Calculated properties

Compound	Space group	System	Functional	Remark	Result
CsCl-type CaTl	-	-	DFT-PBE	-	D(E) averaged from about 0.4 eV below to about 0.4 eV above E_F 0.522 states/eV per atom
La3Sc	Imm2	-	PET-OMat-S (machine-learned potential)	-	minimum optical phonon frequency ω_min at the Γ point (imaginary modes negative) 46.74 cm-1
beryllium chloride (BeCl2)	P-3m1	isolated sheet, 3 ML	PBEsol+D3(BJ)	-	CBM depth below vacuum 1.75 eV
Li2HfVO4	P4/mmm	-	DFT-PBEsol	-	D(E) averaged from about 0.4 eV below to about 0.4 eV above E_F 0.263 states/eV per atom; spin polarization around the Fermi energy 44.20 %; highest spin magnetic moment among all atomic sites 1.697 μB
TlVO3	R-3	-	PET-OMat-S (machine-learned potential)	-	Voigt–Reuss–Hill shear modulus 4.97 GPa; VRH Young's modulus 12.59 GPa; c11 19.73 GPa; c12 -2.65 GPa; c13 6.21 GPa; c33 28.61 GPa
RhCo2	-	slab model of the (001) surface, approximately 12 Å thick, {110} in cubic notation, with platinum replacing the outermost cobalt	DFT-PBE	-	D(E) averaged from about 0.2 eV below to about 0.2 eV above E_F 1.390 states/eV per atom; spin polarization around the Fermi energy -17.46 %; highest spin magnetic moment among all atomic sites 1.825 μB
InGaAl2O6	R3	-	PBE+D3	-	calculated band-gap energy 2.88 eV
TiCrN2	P4/mmm	(110) face, d_slab = 4.2 Å	MACE-MPA-0 (machine-learned potential)	-	specific surface energy 1.17 J m⁻²
Pb2SSe	R-3m	neutral S(Se), vs. pure elements, 28 atoms/cell	DFT-PBEsol	doubtful: it includes the strain energy of another functional's geometry	energy of formation 0.09 eV
AlGaHfMoO8	Cm	-	PET-OMat-S+D3(BJ) (machine-learned potential)	-	cell volume per atom 12.4 Å^3/atom
InScO3	C2/m	-	DFT-PBEsol	-	mean interatomic distance between indium and its 4 nearest neighbouring atoms 2.111 Å
WSeS	P-3m1	sheet, 3 layers	LAK	doubtful	CBM depth below vacuum 3.47 eV